A Hf atom (bonded to 6 O at 1.97 to 2.15 Å; 4.0 Å into the amorphous HfO2 from the interface) in a stack of amorphous HfO2 on an amorphous SiO2 substrate (structural model 2) was studied in HSE06 (remark: one small model of the interface), where its ground-state Hf partial charge from intrinsic atomic orbitals equals 1.52 e.

the (211) NiAl surface (Pm-3m) was studied in r2SCAN+rVV10//rev-vdW-DF2 (remark: not checked against measurements), where its surface energy equals 2.41 J/m^2.

Within ωB97M-V/C-PCM//B3LYP-D4, the aqueous-phase reaction in which peroxyacetic acid oxidizes the Ge-Ge bond of the germanium model cluster Ge(GeH3)3-GeH3 (3 additional explicit water molecules, 1 M etchant, single-step oxidation) (remark: this method missed its lab check) is found to have a ΔG(separated reactants → reactant complex) at 25 °C of 41.8 kJ mol⁻¹ and a ΔG(separated reactants → product complex) at 25 °C of -301.4 kJ mol⁻¹.

Within r2SCAN+rVV10, the reaction O-SiMe3* + Al2Me6 → O-Al2Me5* + SiMe4 (inhibitor's displacement; following O-H* + SiMe3(NMe2) → O-SiMe3* + HNMe2; the grafted Si is bonded to one O of the surface) on hydroxylated (101) surface of α-cristobalite SiO2, 4.9 OH nm⁻², all single silanols (A = 1.63 nm² per surface cell) is found to have an Al-O internuclear distance across the new bond in the optimized product structure of 1.73 angstrom.

A Co interstitial (Co_i) in corundum-type Ga2O3 was studied in HSE06 (remark: a lower state may be missing; a charge may not be stable; the carriers may be the host's own; a further charge may be stable; this method missed its lab check), where its q_max (stable charge states) equals 4 e.

Zr substituting for Ti (Zr_Ti) in cubic perovskite SrTiO3 (dopant-favourable growth limit, (Δμ_Zr, Δμ_Ti) = (-9.56, -8.87) eV with respect to the elements) was studied in r2SCAN with HSE06 band edges (remark: not checked against measurements), where its defect formation energy of the 0 charge state for EF at the valence band edge equals 0.41 eV and its formation energy with the Fermi level at midgap equals 0.41 eV.

Within LDA, m-phase HfO2 (P21/c) with a titanium content of 12.5% of all cations (in-plane cell vectors of the polar phase's (001) plane scaled by +2% biaxial strain, own orientation of lowest energy, one special quasi-random Hf28Ti4O64 cell) (remark: not checked against measurements) is found to have a shortest lattice parameter of the pseudocubic cell of 5.036 angstrom, an intermediate pseudo-cubic cell parameter of 5.036 angstrom and a long-axis lattice parameter of the pseudocubic cell of 5.259 angstrom.

A random O atom in amorphous 3:1:2 indium-gallium-zinc oxide (in the absence of defects) was studied in LAK with a full core hole on r2SCAN geometries (remark: such values missed their lab check; a learned potential made the glass), where its onset energy E_onset of the O K absorption edge at 0.25 Mb (average of 32 site values, 1 eV broadening, calibrated against the measured ZnO peak) equals 531.75 eV, its 32-site minimum of the O K-shell photoabsorption threshold Eth (0.25 Mb crossing, 1 eV smearing, calibrated to the experimental ZnO peak position) equals 530.82 eV, its oxygen K-edge X-ray absorption threshold, highest of 32 sites, taken where the cross section reaches 0.25 Mb with 1 eV broadening and calibration against the measured peak of ZnO equals 532.84 eV, its 1σ spread in the O K-edge onset energy across 32 sites equals 0.46 eV, its mean O K-edge absorption onset over the 4 sites bonded to 3 In (cross-section threshold 0.25 Mb, 1 eV broadening, calibrated to the measured ZnO peak) equals 531.23 eV and its mean O K-edge onset energy of the 8 sites coordinated by 3 In and 1 Zn (at a cross section of 0.25 Mb, 1 eV broadening, aligned to the experimental ZnO peak) equals 531.77 eV.

Within CCSD(T) with measured sublimation enthalpies, the reaction Ir(acac)(CO)2(g) + 3 H2O(g) → Ir(s) + 7 CO(g) + 13/2 H2(g) (acac: acetylacetonate) is found to have a ΔH_298K for the reaction of 6.46 eV.

Within scalar-relativistic LDA, the isolated neutral Cl–Hg diatomic system (lowest-energy state found, zero impact parameter, as a function of c.m. collision energy) (remark: not checked against measurements) is found to have a distance of closest approach at 1 eV of 1.864 angstrom, a distance of closest approach at 3 eV of 1.765 angstrom, a distance of closest approach at 10 eV of 1.583 angstrom, a distance of closest approach at 30 eV of 1.360 angstrom, a distance of closest approach at 100 eV of 1.085 angstrom and a distance of closest approach at 300 eV of 0.849 angstrom.

Within r2SCAN+rVV10, a C atom (in C9H24HfN3; bonded to 2 H, N and C; one of 3 alike) of the adsorbed product of the step O-H* + Hf(NEtMe)4 → O-Hf(NEtMe)3* + HNEtMe on OH- and H-passivated Si(100)-2×1 (one of each per dimer, OH lining one side of the row and H the other) (0.85 nm⁻² coverage) (remark: the product may have lower forms) is found to have a d(C–H) of 1.10 angstrom, a d(C–N) of 1.47 angstrom, a bond distance R(C–C) of 1.52 angstrom and a vertical distance above the highest heavy atom of the adsorbate-free surface of 1.3 angstrom.

electron-induced ion-pair dissociation of gaseous ClO3F into O⁻ and a weakly bound ClO2F⁺ complex was studied in PBE0-D3(BJ)//ωB97X-D3(BJ) (remark: not checked against measurements), where its thermochemical threshold at 0 K equals 13.46 eV.

gaseous Ti(GeH3)(NMe2)3 was studied in PBE0-D3(BJ), where its interatomic distance between the central titanium atom and the germanium atom of the ligand equals 2.624 angstrom, its interatomic distance between the central titanium atom and the nitrogen atom of the ligand equals 1.875 angstrom, its intrinsic atomic orbital charge on the central Ti equals 1.19 e and its net Bader charge on the Ti center equals 1.95 e.

Within B2GP-PLYP-D3(BJ)//ωB97X-D3(BJ), the gas-phase dissociative ionization e⁻ + HOBr → OH + Br⁺ + 2 e⁻ (remark: not checked against measurements) is found to have a thermochemical threshold at 0 K of 13.64 eV.

Within RPBE on rescaled r2SCAN geometries, an unsupported nanowire of diameter 0.63 nm with its axis along [110], made of Nb (Im-3m) (8-atom repeat unit, axial transport at 300 K) (remark: not checked against measurements; very sensitive to the Fermi level) is found to have a ballistic Landauer conductance at μ − EF = -0.2 eV of 6.23 G₀, a ballistic Landauer conductance at μ − EF = -0.1 eV of 5.15 G₀, a ballistic Landauer conductance at μ − EF = +0.1 eV of 4.75 G₀ and a ballistic Landauer conductance at μ − EF = +0.2 eV of 5.81 G₀.

an As dangling bond (backed by one As, one Ga and one In) with added F near the interface of Al2O3 on As-terminated In0.5Ga0.5As(001) (0.9 Å into the In0.5Ga0.5As from its upper (001) interface with Al2O3, arsenic-terminated (interface 1)) was studied in r2SCAN (remark: one site in one model; the site was built around H, so may be tight; a lower structure may be missing; the passivant doesn't stay bonded at the defect; the defect moves or rebonds away from this site; not checked against measurements), where its binding energy (positive if bound) relative to interstitial F 8.6 Å into the In0.5Ga0.5As (Fermi level at the VBM of In0.5Ga0.5As) equals 2.20 eV, its binding energy (positive if bound) relative to interstitial F 8.6 Å into the In0.5Ga0.5As (Fermi level at mid-gap of In0.5Ga0.5As) equals 2.11 eV and its binding energy (positive if bound) relative to interstitial F 8.6 Å into the In0.5Ga0.5As (Fermi level at the CBM of In0.5Ga0.5As) equals 2.07 eV.

InGaZnO4 (R3m) doped with zirconium to 7.7×10²⁰ atoms/cm³ (6.25% of the gallium sites) (crystal with Ga and Zn in separate layers, periodic array of neutral dopants, at the undoped r2SCAN lattice, site symmetry 3m) was studied in r2SCAN (remark: not checked against measurements), where its mean Zr nearest-neighbour bond length equals 2.023 angstrom, its length of the shortest bond to zirconium equals 1.991 angstrom, its largest distance from Zr to a nearest neighbor equals 2.078 angstrom, its deviation of the zirconium position from the ideal site equals 0.02 angstrom and its mean radius R1 of the replaced atom's first coordination shell in the dopant-free host equals 1.932 angstrom.

Within B2GP-PLYP-D3(BJ)//ωB97X-D3(BJ), the gas-phase ion-pair formation e⁻ + SeH(NCO) → SeH⁺ + NCO⁻ + e⁻ (remark: not checked against measurements) is found to have a thermochemical threshold at 0 K of 8.67 eV.

aqueous [Cr(HO2)2(H2O)4]⁺ (octahedral, quartet, ligand bound by 2 O, protonated at O ×2; ligand, in any protonation state: peroxide) was studied in ωB97M-V/SMD//B3LYP-D4 with no outer waters, where its IAO partial charge of Cr equals 1.50 e, its average net charge per HO2 ligand from IAO population analysis equals -0.56 e, its mean q_IAO per H₂O ligand equals 0.15 e, its charge of the most positive hydrogen atom in the intrinsic atomic orbital basis equals 0.444 e and its spin population on Cr equals 2.94.

Within HSE06 ΔSCF on r2SCAN+rVV10 geometries, a surface Si atom (bonded to O and 3 N; 1.3 Å below the surface's top heavy atom; one of 9 alike) of β-Si3N4(0001) surface with 6.0 OH and 6.0 NH groups per nm² (remark: its lab check passed, but had no case like this; the surface is metastable, as it has a lower form) is found to have a Si 2p3/2 BE (vs. E_vac, one-point calibration to experiment) of 107.36 eV and a binding energy offset of the silicon 2p3/2 photoemission peak from the substrate's own peak of 0.22 eV.

Within B2GP-PLYP-D3(BJ)//ωB97X-D3(BJ), the ionizing collision of an electron with a free GeO(OH) molecule producing Ge(OH) + O⁺ + 2e (remark: not checked against measurements) is found to have a thermochemical threshold at 0 K of 17.58 eV.

Within r2SCAN+rVV10 on rev-vdW-DF2 geometries, an ordered monolayer of the phosphonic acid C4H11O3P (R-PO(OH)2 → RPO3H* + ½ H2, R = butyl) on clean Ag(111) (remark: this kind of calculation missed its lab check) is found to have a packing density with the lowest energy per molecule among 3.47, 3.97 and 4.63 of 3.97 molecules/nm².

Within transition-state theory on r2SCAN+rVV10, the reaction SiH3Cl(g) → SiH3* + Cl* (dissociative adsorption) at two neighbouring top atoms (bare Si and bare Si) on otherwise hydrogen-covered 4H-SiC(0001) (A = 0.98 nm² per surface cell) (remark: this method missed its lab check on barriers; a spin crossing wasn't calculated; its electronic state is in doubt) is found to have a log10 of the reaction rate per free site in s⁻¹ from the gas at 1 Torr and 1100 °C of 2.9, a log10 of the reaction rate per free site in s⁻¹ from the gas at 1 Torr and 1350 °C of 3.0 and a log10 of the reaction rate per free site in s⁻¹ from the gas at 1 Torr and 1600 °C of 3.1.

An ordered monolayer of the thiol C12H26S (R-SH → RS* + ½ H2, R = dodecyl) on bare TiN(100) (4.48 molecules per nm², 2 per cell) was studied in rev-vdW-DF2 (remark: this kind of calculation missed its lab check; such changes were mostly too negative), where its work function shift relative to the uncoated surface equals 0.87 eV.